Simulation summary

We ran PBE0-D3(BJ)//ωB97X-D3(BJ) on the gas-phase dissociative electron attachment e⁻ + YCp → Y + Cp⁻ (remark: not checked against measurements; a ground state's spin is unsure; an atom's spin-orbit lowering may be too small) and found that its thermochemical threshold energy at 0 K is 2.23 eV.
When the loss of H⁻ from H3PO4 on gas-phase electron attachment to leave neutral HOPO2OH (parent molecule: phosphoric acid) is calculated with ωB97M-V//ωB97X-D3(BJ) (remark: not checked against measurements), the thermochemical threshold energy at 0 K is 4.07 eV.
We ran RPBE-D3(0) on r²SCAN+rVV10 geometries on one Se atom on free-standing monolayer h-BN with a single B vacancy (remark: r2SCAN+rVV10 missed the one such barrier measured; only between two bound sites, not for getting free; leaving the opening costs more; partly strain, at r2SCAN+rVV10's lattice constant) and found that its barrier to pass through the sheet from where it lands is 3.42 eV.
We ran optB88-vdW//rev-vdW-DF2 on dissociation of adsorbed CH3CH2CH3 into adsorbed CH3CH2CH2 and an adsorbed H atom on Si-terminated IrSi(011) (axes b < a < c) (remark: not checked against measurements) and found that its reaction energy (each species adsorbed separately) is -0.32 eV.
When the gas-phase ligand exchange SiH3N(CH3)2 + Zn(C2H5)2 → SiH2(CH2CH3)(N(CH3)2) + ZnH(C2H5) is calculated with ωB97X-D3(BJ), the Si-H distance (reacting bond in the first reactant) is 1.49 Å, the Si-H Mayer bond order (reacting bond in the first reactant) is 0.95, the Hirshfeld charge on the Si in the first reactant is 0.34 e, the Zn-C distance (reacting bond in the second reactant) is 1.96 Å, the Zn-C Mayer bond order (reacting bond in the second reactant) is 0.97 and the Hirshfeld charge on the Zn in the second reactant is 0.48 e.
We ran r²SCAN with a full core hole on an O atom (neighbours Zn at 1.89 Å (which has 4 O), In at 2.06 Å (5 O), In at 2.14 Å (5 O), In at 2.52 Å (6 O); 3.4 Å from the defect) at an O vacancy (charge 0; the missing O was bonded to 2 In, 1 Ga and 1 Zn; nearest metals In at 1.5 Å, In at 1.7 Å, Ga at 2.3 Å, Zn at 2.9 Å and Ga at 3.4 Å) in amorphous In-Ga-Zn oxide (In:Ga:Zn = 3:1:2) (1 eV broadening, energy scale calibrated to ZnO's measured peak) (remark: not checked against measurements; a learned potential made the glass; includes a lasting rearrangement of the glass) and found that its peak cross-section of the O K-edge absorption (1st of 4 peaks) is 0.91 Mb, its peak cross-section of the O K-edge absorption (2nd of 4 peaks) is 0.77 Mb, its peak cross-section of the O K-edge absorption (3rd of 4 peaks) is 0.59 Mb and its peak cross-section of the O K-edge absorption (4th of 4 peaks) is 0.49 Mb.
When the aqueous conversion of [Ca(C2H6O7P2)(H2O)5] (capped trigonal prismatic, singlet, ligand bound by 2 phosphoryl O, protonated at alcohol O and phosphoryl O ×2) to [Ca(C2H6O7P2)(H2O)4] (octahedral, singlet, ligand bound by 2 phosphoryl O, protonated at alcohol O and phosphoryl O ×2) (balanced by liquid water; ligand, in any protonation state: 1-hydroxyethane-1,1-diphosphonate) is calculated with ωB97M-V/SMD//B3LYP-D4 with no outer waters (remark: not checked against measurements), the standard Gibbs energy change at 25 °C is 15.3 kJ/mol.
We ran ωB97M-V//r²SCAN+rVV10 on the reaction [C4H7O2]* + HfCp(NMe2)3 → NMe2* + [C4H7O2]Hf(C5H5)(NMe2)2* (HfCp(NMe2)3 = (cyclopentadienyl)tris(dimethylamido)hafnium) at a full inhibitor layer of butanoic acid (bound by nPrCOOH + OH* → C4H7O2* + H2O; 5.0 per nm²) on amorphous HfO2 with 6.7 OH per 100 Å² of surface (surface cell area 1.19 nm²) (remark: not checked against measurements; from a constrained structure, not a true saddle; one patch of a glass that a learned potential made) and found that its transition-state energy (relative to the separated reactants) is 2.73 eV and its activation barrier (from the adsorbed state) is 3.70 eV.
When an M-phase (P21/c) ZrO2 (001) film with 2 layers of metal ions and vacuum on both sides (O → 2 F substitution, 2 per 27 Å² on each side) is calculated with r²SCAN on r²SCAN+rVV10 geometries (remark: not checked against measurements), the surface energy (mean of both faces, relative to the crystal and free HF and H2O at 0 K) is -1.12 J/m², the energy relative to the bulk monoclinic (P21/c) phase and free HF and H2O at 0 K is -938.9 meV per cation, the energy change from the bare film (per O replaced by 2 F, taking up HF and giving off H2O, negative if favorable) is -2.453 eV and the magnitude of the difference between its faces' vacuum levels is 0.00 eV.
We ran PBE0-D3(BJ)//ωB97X-D3(BJ) on the gas-phase ion-pair formation e⁻ + VO(OMe) → VO⁺ + OCH3⁻ + e⁻ (remark: not checked against measurements) and found that its thermochemical threshold energy at 0 K is 9.80 eV.
When interstitial Na in amorphous Ru37Ta37N26 (largest-void insertion with ionic relaxation, mean of the per-site values) is calculated with PBEsol on r²SCAN geometries (remark: not checked against measurements; a learned potential made the glass), the solution energy (against bulk Na) is 1.44 eV.
When substitutional F at the O site in low-density amorphous InGaZnO4 (ρ = 4.75 g/cm³) (O site with d(O–Ga) = 1.83 Å and d(O–In) = 2.10, 2.21 Å in the defect-free cell) is calculated with r2SCAN (remark: a learned potential made the glass; not checked against measurements; one site in one model), the reaction energy of filling the O vacancy (negative if favourable) (from ½F2, charge 0 when empty and +1 when filled, Fermi level at the conduction band minimum) is -3.90 eV and the reaction energy of filling the O vacancy (negative if favourable) (from ½F2, charge +2 when empty and +1 when filled, Fermi level at the conduction band minimum) is -5.16 eV.